β-Si₃N₄(0001) with NH₂ and NH coverages of 6.0 and 6.0 nm⁻², band of the antisymmetric deformation of CH3 bonded to O (6 modes per cell) at the reacting site after the step N-H* + Hf(OMe)4 → N-Hf(OMe)3* + MeOH, A_cell = 1.5 nm² | GGA-PBEsol (remark: not checked against measurements; the product may have lower forms) | surface-normal component of the infrared intensity per cell 4.7 km/mol
OH-terminated α-cristobalite SiO₂(101) with 4.9 single Si-OH groups per nm², band of the C-C stretch of CH3 bonded to C (mixed with the rock of CH3 bonded to C; 2 modes per cell) at the reacting site after the step O-H* + Mo(NtBu)2(NMe2)2 → O-Mo(NtBu)2(NMe2)* + HNMe2, A_cell = 1.6 nm² | rev-vdW-DF2 (remark: not checked against measurements; the product may have lower forms) | surface-normal component of the infrared intensity per cell 0.7 km/mol
(2×1)-reconstructed Ge(100) surface with each dimer capped by one OH and one H and all OH on the same side of the row, band of the Hf-N stretch of N bonded to two C and Hf (mixed with the rock of CH3 bonded to N; skeletal bend at N bonded to two C and Hf; the 2nd highest in wavenumber of 3 such; one mode per cell) at the reacting site after the step O-H* + Hf(NEtMe)4 → O-Hf(NEtMe)3* + HNEtMe, A_cell = 1.3 nm² | GGA-PBEsol (remark: not checked against measurements; the product may have lower forms; rough, from few k-points) | IR band intensity per simulation cell (sum over both field directions parallel to the surface) 41 km/mol
otherwise H-covered Si(110), band of the Si-H stretch of SiH bonded to three Si (one mode per cell) at the reacting site before the step SbH3(g) → SbH2* + H* (at two bonded surface atoms (bare Si and bare Si)), 1.3 nm² cell | GGA-PBEsol (remark: not checked against measurements) | surface-normal component of the infrared intensity per cell 6.1 km/mol
bare Cu(111), band of the S-C stretch of CH2 bonded to C and S (mixed with the skeletal bend at CH2 bonded to C and S; one mode per cell) at the reacting site after the step EtSH → SEt* + H* (EtSH dissociates at a bond to H), 0.9 nm² cell | r2SCAN+rVV10 (remark: not checked against measurements; the product may have lower forms) | surface-normal component of the infrared intensity per cell 0.2 km/mol
saturated AlN(101̄0) with one Al–NH₂ bond per topmost Al and one N–H bond per topmost N, band of the rock of CH2 bonded to C and N (mixed with the rock of CH3 bonded to C; the lower in wavenumber of 2 such; one mode per cell) at the reacting site after the step N-H* + Hf(NEtMe)4 → N-Hf(NEtMe)3* + HNEtMe, A_cell = 0.9 nm² | r2SCAN+rVV10 (remark: not checked against measurements; noisy force constants; the product may have lower forms) | surface-normal component of the infrared intensity per cell 5.5 km/mol
hydroxylated m-HfO₂(1̄11) (2.3 terminal OH and 2.3 μ-OH per nm²), band of the Hf-O stretch of OH bonded to Hf (mixed with the motion of the slab's own bonds; one mode per cell) at the reacting site before the step O-H* + HfBr4 → O-HfBr3* + HBr, A_cell = 1.3 nm² | GGA-PBEsol (remark: not checked against measurements; less sure, as it couples to atoms that were held) | surface-normal component of the infrared intensity per cell 10 km/mol
surface-hydroxylated α-Al₂O₃(0001) with bridge-bonded OH at an areal density of 15.3 nm⁻², band of the O-H stretch of OH bonded to two Al (the higher in wavenumber of 2 such; 3 modes per cell) at the reacting site before the step O-H* + SiMe3Cl → O-SiMe3* + HCl, A_cell = 1.4 nm² | GGA-PBEsol (remark: not checked against measurements; rough, from few k-points) | IR band intensity per simulation cell (sum over both field directions parallel to the surface) 14 km/mol
a-Ta₂O₅ with 4.7 surface OH sites per nm², band of the bend of OH bonded to Ta (mixed with the Ta-O stretch of OH bonded to Ta; the 3rd highest in wavenumber of 3 such; one mode per cell), A_cell = 1.3 nm² | r2SCAN+rVV10 (remark: not checked against measurements; one small patch, and a learned potential made the glass; less sure, as it couples to atoms that were held) | surface-normal component of the infrared intensity per cell 24 km/mol
hydroxylated monoclinic ZrO₂(1̄11) (bridging OH density 4.5 nm⁻²), band of the O-H stretch of OH bonded to two Zr (the higher in wavenumber of 2 such; one mode per cell) at the reacting site after the step O-H* + MoO2Cl2 → O-MoO2Cl* + HCl, A_cell = 1.3 nm² | r2SCAN+rVV10 (remark: not checked against measurements; the product may have lower forms) | surface-normal component of the infrared intensity per cell 19 km/mol
a-Si₂N₂O surface (1.7 NH₂ nm⁻², 3.4 OH nm⁻², 3.4 NH nm⁻²), band of the symmetric Si-N stretch of NH bonded to two Si (one mode per cell), A_cell = 1.2 nm² | GGA-PBEsol (remark: not checked against measurements; one small patch, and a learned potential made the glass; less sure, as it couples to atoms that were held; rough, from few k-points) | IR band intensity per simulation cell (sum over both field directions parallel to the surface) 4.6 km/mol
hydroxylated cubic bixbyite In₂O₃(111) at a bridging OH coverage of 3.4 per nm², band of the O-H stretch of OH bonded to Hf and In (one mode per cell) at the reacting site after the step O-H* + HfCl4 → O-HfCl3* + HCl, A_cell = 1.8 nm² | rev-vdW-DF2 (remark: not checked against measurements; noisy force constants; the product may have lower forms) | surface-normal component of the infrared intensity per cell 3.0 km/mol